First-principles data

We ran DFT-LDA on Cd2SnSiAs4 (I-4) (remark: doubtful: it includes the strain energy of another functional's geometry) and found that its ΔH_f is -0.08 eV/atom.